DFT results

SrCu2Se4 in I41/a, +3.6% biaxial strain in the (001) plane | optPBE-vdW | calculated bandgap: 0.00 eV
ordered GaTe<sub>0.5</sub>S<sub>0.5</sub> in R3m, [1-100] axis strained uniaxially by -1% | r2SCAN+D3(BJ) | volume: 25.7 A^3/atom